Simulation summary

Compound	Symmetry	System	Method	Remark	Surface formation energy [J m⁻²]
orthorhombic BaPdZn2	Cmcm	(110)-oriented surface, film 11.8 angstroms in thickness	OFR2	doubtful: it includes the strain energy of another functional's geometry	0.83
orthorhombic ZrNiSi	Imm2	(100)-oriented surface, film 7.8 angstroms in thickness	PBEsol	-	2.45
monoclinic Ca6SeTe5	C2/m	(010)-oriented surface, film 19.8 angstroms in thickness	vdW-DF3-opt2	doubtful: it includes the strain energy of another functional's geometry	0.75
monoclinic Ba2InPbP	P2_1/m	(010)-oriented surface, film 9.5 angstroms in thickness	BEEF-vdW	doubtful: it includes the strain energy of another functional's geometry	0.58
tetragonal Y4BiTe3	I4/mmm	(100)-oriented surface, film 6.1 angstroms in thickness	PBEsol	-	0.39
tetragonal PtAu4	I4/m	(101)-oriented surface, film 6.9 angstroms in thickness	r2SCAN	-	1.26
tetragonal Sr2GaNbO6	I4/m	(100)-oriented surface, film 8.3 angstroms in thickness	MACE-MPA-0 (machine-learned potential)	-	1.00
Mg4La2PtAg	Amm2	(110) surface, 7.8 Å film	PBEsol	-	1.19
rhombohedral PtNi3	R-3m	(10-10)-oriented surface, film 6.0 angstroms in thickness	PBEsol	-	2.30
TiNb3C2P2	P3m1	(11-20) surface, 4.9 Å film	r2SCAN	-	2.50
tetragonal CaAu2GaAl	P4/nmm	(100)-oriented surface, film 8.6 angstroms in thickness	LDA	doubtful: it includes the strain energy of another functional's geometry	1.11
tetragonal CuO	I4/m	(100)-oriented surface, film 10.3 angstroms in thickness	WC	doubtful: it includes the strain energy of another functional's geometry	0.72
tetragonal ZrBi	P4/nmm	(001)-oriented surface, film 6.3 angstroms in thickness	SG4	-	0.36
monoclinic Ag2PdO2	C2/m	(110)-oriented surface, film 8.5 angstroms in thickness	LDA	doubtful: it includes the strain energy of another functional's geometry	1.69
rhombohedral LaYAsSb	R3m	(11-20)-oriented surface, film 8.6 angstroms in thickness	HSE06	doubtful: it includes the strain energy of another functional's geometry	1.09
BaLa2Se3	P-3m1	(10-10) surface, 3.8 Å film	PBEsol	-	1.06